- H/Ge(111) (1 ML, one H on each top Ge), C atom (in C3H9Si; bonded to 3 H and Si; one of 3 alike) of the adsorbed product of the step Ge-H* + SiMe3(NMe2) → Ge-SiMe3* + HNMe2, coverage 0.80 per nm²: r2SCAN on r2SCAN+rVV10 geometries (remark: the product may have lower forms) Bader charge of C (ground state) -0.77 e, Bader charge of C (with the core hole, counting its charge) -1.41 e, adsorbate's gain of Bader electrons with the core hole (which overstates the charge transfer) 0.34